Calculated properties

Formula; Symmetry; Functional; Remark; Mean electron effective mass [m_e]
ZnSc2GeN4; I-4, tetragonal; PBEsol; -; 1.23
AgIrS2; R3m, rhombohedral; r2SCAN; -; 0.25
ordered Cs0.5Na0.5H; R3m, rhombohedral; mBEEF; -; 0.47
CsAg2TlCl4; P2/m, monoclinic; r2SCAN+D4; -; 0.52
InAl5As6; C222; HSE06; doubtful; 0.32
Ga2BP3; P3m1; r2SCAN; doubtful; 0.38
LaLuO3; P-6m2; LDA (VWN); -; 0.51
ZnPSe2S; P-1, triclinic; r2SCAN+rVV10; -; 0.23
CaFeO4 (calcium ferrate(VI)); I4_1/a, tetragonal; MS-PBEl; -; 2.74
MgCd2Zn3O6; R3, rhombohedral; r2SCAN; -; 0.19
Al3BPAsSb2; Amm2, orthorhombic; HISS; -; 0.19
BaAl2S4 (barium thioaluminate); Cccm, orthorhombic; r2SCAN+D4; -; 0.68